| crystal | symmetry | case | functional | remark | result |
|---|---|---|---|---|---|
| V monomer on monolayer MoSe2 | - | - | transition-state theory on rev-vdW-DF2 with r2SCAN+rVV10's prefactor | the same calculation in r2SCAN+rVV10 missed its lab check on barriers; a closer site of lower spin may have been missed | k_hop per path along the easiest direction (T = 25 °C) 470 s⁻¹; k_hop per path along the easiest direction (T = 100 °C) 54000 s⁻¹; k_hop per path along the easiest direction (T = 250 °C) 1.2e+07 s⁻¹; k_hop per path along the easiest direction (T = 400 °C) 2.5e+08 s⁻¹ |
| cubic tantalum carbide (TaC) | Fm-3m | unsupported 0.64-nm-thick nanosheet with (111) faces, made, 5 atomic layers, both faces Ta-terminated | PBEsol + non-self-consistent spin-orbit coupling on rescaled r2SCAN geometries | - | DOS at EF 0.706 states/(eV atom) |
| wurtzite gallium nitride | - | Al_{Ga}–B_{Ga} center, charge +1, spin 1/2, about Cs symmetry, nucleus: Ga with 4 N at 1.93 to 2.05 Å, 5.21 Å from the atom with the most spin | PBEsol on HSE06 geometries | the isotropic part lacks core polarization | A_iso(⁶⁹Ga) -10.9 MHz; anisotropic part (A∥ − a_iso)/2 of the ⁶⁹Ga hyperfine interaction 1.32 MHz |
| amorphous gallium zinc oxide with an atomic Ga:Zn ratio of 1:1 | - | Ga atom (bonded to 4 O; 2.77 Å from the defect) at interstitial H (charge -1; as a hydroxyl; nearest metals Zn at 2.3 Å, Zn at 2.5 Å, Zn at 2.6 Å, Zn at 2.6 Å and Ga at 2.8 Å) | r²SCAN | not checked against measurements; a learned potential made the glass; metals trap two of the electrons; without the cell's charged background, about 0.2 eV higher per unit of positive charge; with the core hole its sign may differ | initial-state Ga 1s core-level shift (CLS) from the mean Ga binding energy in the defect-free film 0.14 eV; initial-state Ga 1s core-level shift (CLS) from the same atom's binding energy in the pristine structure 0.08 eV |
| gaseous Si(vinyl)F | - | name: fluoro(vinyl)silicon | G0W0@ωB97X-D3(BJ)//ωB97X-D3(BJ) | not checked against measurements | ionisation energy of occupied level 10, counted from the highest, degenerate levels grouped 24.8 eV; ionisation energy of occupied level 11, counted from the highest, degenerate levels grouped 36.7 eV |
| isolated AlN(0001) slab of 7 cation planes built from the P6_3mc wurtzite phase | - | 2×2 cell, with 3 × (OH⁻ added on the positive face and H⁺ added on the negative face), doped with 1 Sc for Al per 33 Å² cell, dopants in the outermost cation layer at the polarization's negative face | r2SCAN+rVV10 | not checked against measurements | average ECN of Sc 3.9; average Sc bond length 2.012 Å; average Bader charge on the scandium atoms 1.86 e; average bond vector change in regions remote from the dopants 0.00 Å |
| solid Ca(C9H23N3)(C2H12B2N)2 (C9H23N3 has SMILES CN(C)CCN(C)CCN(C)C, C2H12B2N has SMILES [BH3-][N+]([BH3-])(C)C) | - | molecular crystal, space group P21/c, 4 formula units per primitive cell, hypothetical packing copied from the Ba analogue | rev-vdW-DF2 | - | density 1.002 g cm⁻³; lattice parameter along the unique axis 17.919 Å |
| corundum (alumina) | - | Ge_{Al}–Zn_{Al} center, charge -1, spin 1/2, about C3 symmetry, nucleus: Zn with 6 O at 1.93 to 2.22 Å, part of the defect, 2.8 Å from the atom with the most spin | HSE | this charge is never the stable one; the isotropic part lacks core polarization | ⁶⁷Zn Fermi contact parameter a -1.14 MHz; axial hyperfine parameter b(⁶⁷Zn) (where A∥ = a + 2b) 0.10 MHz |
| hydroxylated (101) face of α-cristobalite SiO2 with 4.9 OH nm⁻² present as single silanols | - | band of the Si-O stretch of OH bonded to Si (the lower in wavenumber of 2 such; 3 modes per cell) at the reacting site after the step Ge-O-H* + HfCl4 → Ge-O-HfCl3* + HCl (earlier: GeCl4 binds at O-H and loses Cl as HCl, then H2O replaces the grafted group's Cl with OH, releasing HCl (three times)), 1.6 nm² cell | r2SCAN+rVV10 | such values missed their lab check in r2SCAN+rVV10; the product may have lower forms | intensity-weighted band center in the harmonic approximation 911 cm^-1; harmonic vibrational frequency upon H-to-D isotopic substitution 927 cm^-1 |
| the aqueous oxidation of the Si-Si bond of SiH(SiH3)F-SiH3 (a cluster model of silicon) by H2O2 with HCl | - | 3 further explicit waters, etchant at 1 mol/L, its parts already together, multistep oxidation | DLPNO-CCSD(T)/CBS//B3LYP-D4 plus ωB97M-V/SMD solvation | this method missed its lab check | ΔG‡(25 °C, largest rise from reactants or any earlier minimum) 99.6 kJ/mol; log10 of the Eyring rate constant per bond (s⁻¹) at 25 °C and 1 M preassociated etchant -4.7 |
| 4H-SiC | P63mc | Mg on Si's site next to P on C's site, in its lowest form at each charge | HSE | not checked against measurements | lowest eigenvalue of the elastic dipole tensor in charge state 0 (positive for lattice expansion) 18.2 eV; P2 (q = 0), elastic dipole tensor eigenvalue with P1 ≤ P2 ≤ P3 (positive for expansion) 27.1 eV; maximum eigenvalue of the elastic dipole tensor Pij for q = 0 (positive = expansive) 31.1 eV |
| the reaction Al(EtCp)Cl* → AlCl* + (EtCp)* on Al/Ru-terminated RuAl(110) | - | - | optB88-vdW//rev-vdW-DF2 | this method puts whole depositions too far uphill; an adsorbate's ring lies on the surface, and has nearly left its metal | ΔrE for separately adsorbed species -0.24 eV |
| reaction Ru(acac)2(CO)2(g) + 1/2 Si2H6(g) → Ru(s) + SiH3OC(CH3)(CHC(CH3)(O))(g) + 7/2 CHCOH(g) + 1/4 O2(g) | - | acac: acetylacetonate | ωB97M(2) with measured sublimation enthalpies | the same calculation in ωB97M-V missed its lab check | ΔrH(298 K) 10.89 eV |
| monoclinic hafnium oxide | P21/c | N_{O}–V_{O} center, on the O site with 4 Hf neighbours at a mean 2.20 Å and the O site with 3 Hf neighbours at a mean 2.08 Å, net spin 0 μB at charge +1 and 1 μB at charge 0 | DD-r2SCAN | such values missed their lab check | classical (Franck-Condon) emission energy for radiative electron capture at charge +1 0.91 eV; Franck-Condon photoionization energy for electron release from charge 0 3.34 eV |
| elementary step N2O(ad) → N2(ad) + O(ad) on acac-modified Mo(110) (ligand density 2.3 nm⁻²) | - | 1.75 nm² cell, acac: acetylacetonate | harmonic transition-state theory on optB88-vdW//rev-vdW-DF2 | the same calculation in rev-vdW-DF2 missed its lab check on clean surfaces' barriers; the layer rearranges into a higher form than its reference, and a lower one may exist; the layer has a lower arrangement that the search missed | log10(k_rev/s⁻¹) at 300 °C, per site at unit coverages -10.9 |
| ZnO in the zinc blende structure with Se on 2.08% of anion sites | - | stress-free, Zn48O47Se cell | r²SCAN | not checked against measurements | energy referenced to the wurtzite polymorph 16.1 meV per formula unit |
| W_Ga with added F near the a-HfO2/a-InGaZnO4 interface | - | 1.4 Å into the amorphous InGaZnO4 from interface 1 | HISS | one site in one model; shallow levels aren't counted; includes a wider rearrangement of the stack | preferred charge state for a Fermi level at the valence band top of amorphous InGaZnO4 2 e; q(EF = E_CBM), a-InGaZnO4 1 e |
| outward F diffusion at Ti(0001) | - | 1.9 F atoms/nm², from its most stable site up to 2.15 Å deep to that on the surface | BEEF-vdW on rescaled rev-vdW-DF2 geometries | not checked against measurements; magnetic, but relaxed without spin | overall activation energy (no ZPE) 0.14 eV |
| SiCl4 adsorbed on Si-terminated CoSi2(111) precovered with 3.4 acac per nm² | - | 1.49 nm² cell, acac: acetylacetonate | rev-vdW-DF2 | the surface itself rearranges; the layer rearranges into a lower form than its reference; the layer has a lower arrangement that the search missed | intramolecular Cl–Si bond length of the adsorbed species 2.04 Å |
| amorphous gallium zinc oxide with an atomic Ga:Zn ratio of 1:5 | - | O atom (bonded to 4 Zn; 2.75 Å from the defect) at an O vacancy (charge +2; the missing O was bonded to 1 Ga and 3 Zn; nearest metals Zn at 1.8 Å, Zn at 2.1 Å, Zn at 2.3 Å, Ga at 2.5 Å and Zn at 3.2 Å) | HSE06 on r2SCAN geometries | such values missed their lab check; a learned potential made the glass | electric quadrupole coupling constant C_Q of the O-17 nucleus 1.75 MHz |
| shorted capacitor of polar (Pca21) Hf0.5Zr0.5O2 (001) on Ti-ended TiN(111) and under Ta(110) | - | 8 cation planes thick, ordered alloy, rock-salt TiN and bcc Ta strained to fit the film, abrupt single-domain model, polarization counted from cubic fluorite, polarized toward the top interface, at the interface that the polarization points away from | r2SCAN+rVV10 | not checked against measurements | height of the first electrode layer above the film's outermost cations 2.80 Å; corrugation of the electrode plane nearest the film 0.15 Å; electrode Bader charge (half nearest the interface) 6.23 e/nm²; mean Bader charge q_Bader of the film's outermost O -1.40 e; maximum height of the film's O atoms above its outermost cation plane 1.69 Å |
| HfZrO4 | Pc | F on O's site next to Ti on Hf's site, polar orthorhombic phase, Hf and Zr in alternate (001) planes, charge +2, spin 1/2, on the O site with 1 Hf and 2 Zr at a mean 2.11 Å, about C1 symmetry, nucleus: O with 1 Ti at 2.10 Å, 1 Hf at 2.16 Å, 1 O at 2.22 Å and 1 Zr at 2.36 Å, with the most spin | PBEsol on HSE06 geometries | - | isotropic ¹⁷O hyperfine constant A_iso -39.8 MHz; ¹⁷O anisotropic HFCC A_aniso (A∥ = A_iso + 2A_aniso) -74.5 MHz; ¹⁷O CQ -6.33 MHz; net unpaired spin inside the atomic Voronoi polyhedron 0.489 electrons |
| non-crystalline In–Ga–Zn oxide with [In]:[Ga]:[Zn] = 1:4:1 | - | O atom (neighbours Ga at 1.84 Å (which has 4 O), Ga at 1.84 Å (4 O), Zn at 1.96 Å (5 O)), defect-free, quenched sample 6, rearranged to a lower form, 1 eV broadening, energy scale calibrated to ZnO's measured peak | LAK with a full core hole on r2SCAN geometries | such values missed their lab check; a learned potential made the glass | rising-edge energy at 0.25 Mb in the O K-edge absorption spectrum 532.73 eV; normalized first moment of the O K-edge XAS spectrum over 528–548 eV 538.71 eV; oxygen K-edge absorption peak energy (1st of 2 peaks) 535.2 eV; position of the 2nd of 2 oxygen K-edge absorption peaks 545.9 eV |
| one added water molecule (whole or as two hydroxyls) in amorphous Ga-Zn oxide (Ga:Zn = 5:1) | - | at a site beside a void where it rests at charge 0 as a whole molecule, with O bonded to Ga at 2.14 Å, Fermi level at the conduction band minimum, against water vapour | r²SCAN | a learned potential made the glass; not checked against measurements, and a related check on crystals missed; without dispersion; one site in one model | charged-state formation energy (q = 0) -0.46 eV |
| fourth transition state in the aqueous cleavage of the Ta-N bond of TaO(OH)2-NHTaO(OH)2 (a cluster model of the oxidised surface of a nitride of Ta) by HO2⁻ (keeping its O-O bond) | - | 3 further explicit waters, etchant at 1 mol/L, a path on which the metal first binds the new group; at this point: Ta-N breaks | ωB97M-V/SMD//B3LYP-D4 | - | Ta(central)–N(leaving) Wiberg index 0.07; charge of the central Ta in Knizia's intrinsic atomic orbital scheme 1.96 e; IAO charge on the leaving N -0.95 e |
| bare wurtzite ZnO(10-10) | - | reaction Ta(NMe2)5 → Ta(NMe2)4* + NMe2* (dissociative adsorption), 1.34 nm² cell | r2SCAN+rVV10 | crowded by its periodic images | transition-state interatomic distance of the Ta–O bond made in the reaction 2.06 Å; transition-state interatomic distance of the N–Zn bond made in the reaction 1.95 Å; R(Ta-N) in the transition-state geometry, bond broken 3.11 Å; lower bound on the imaginary mode frequency at the first-order saddle point 52 cm^-1 |
| acid dissociation [GaF3(H2O)3] ⇌ [GaF3(OH)(H2O)]⁻ + H2O + H⁺ in aqueous solution | - | - | r2SCAN-D4/SMD//B3LYP-D4 with no outer waters and a literature proton hydration energy | the same calculation in ωB97M-V/SMD missed its lab check; the method's mean absolute error on like measurements is 4.0 log units | pKa value at 25 °C 4.3 |
| cubic dysprosium oxide | - | Co_{i} center, with the pure elements as reservoirs | HSE | a lower state may be missing; a hybrid suits this metal reservoir poorly; the guest's 4f shell is frozen; not checked against measurements | defect formation energy with EF halfway between the VBM and CBM 1.43 eV; stable charge state q at midgap EF 1 e; ΔEf(q = +3) with the Fermi energy at the VBM -4.52 eV; ΔEf(q = +2) with the Fermi energy at the VBM -3.97 eV; ΔEf(q = +1) with the Fermi energy at the VBM -1.30 eV; ΔEf(q = -1) with the Fermi energy at the VBM 8.80 eV |
| Ga vacancy near the interface of coherently strained Al0.25Ga0.75N on GaN(0001) | - | 4.2 Å into the Al0.25Ga0.75N from interface 1, the Ga face, (0001), of GaN against Al0.25Ga0.75N, at a site bonded to 4 N | HSE | one site in one model; a metastable level; the defect moves or rebonds away from this site; not converged with the cell's size; this method missed its lab check; includes rebonding | trap energy ET − Ev in GaN band-edge reference, vertical transition +3 → +2 2.14 eV; E_relax after vertical transition (+3 → +2) 1.08 eV; trap energy ET − Ev in GaN band-edge reference, vertical transition +2 → +3 -0.06 eV; E_relax after vertical transition (+2 → +3) 1.12 eV; 1D configuration coordinate offset ΔQ, charge states +3/+2 4.2 amu^½ Å |
| SiBrI3* scission to SiI3* + Br* on Si-terminated ZrSi2 (021) (axis convention c < a < b) | - | - | optB88-vdW//rev-vdW-DF2 | the same calculation in rev-vdW-DF2 missed its lab check; an adsorbed state has a lower form, perhaps behind a barrier; the surface itself rearranges; only an estimate, as no saddle converged | forward activation barrier from the adsorbed reactant 0.14 eV |
| AlSb (F-43m) with Be on 3.12% of the Al sites (5.4×10²⁰ cm⁻³) | - | periodic array of neutral dopants, at the undoped r2SCAN+rVV10 lattice, no spin-orbit coupling | r²SCAN | not checked against measurements | hole–dopant scattering potential (rms matrix element × cell volume) for states 0.51 Å⁻¹ apart and 0.21 eV from the band edge 31 eV Å³ |
| cubic magnesium oxide (MgO) | Fm-3m | C_{O} center, net spin 1 μB at charge +3 and 2 μB at charge +2, in a metastable form at charge +3 | r²SCAN | it has rearranged away from the named sites; one charge is never the lowest (negative U) | mass-weighted lattice relaxation ΔQ between the +3 and +2 charge states 5.23 amu^½ Å; largest atom displacement on changing charge state, +3/+2 0.99 Å |